Hf3NbPd8 (Immm) / r²SCAN / energy of formation: -0.7 eV per atom
Li2MgGeTe4 (I-4) / AM05 / energy of formation: -0.6 eV per atom